Compound; Space group; Case; Functional; BEEF-vdW decomposition energy ΔE_d (compound minus competing-phase mixture) [meV atom⁻¹]
nickel digermanide (NiGe2); Cmce; compare: mixture; BEEF-vdW against the same mixture; 59
B4C7Re2W7; P-6m2; compare: mixture; BEEF-vdW against the same mixture relaxed again; 43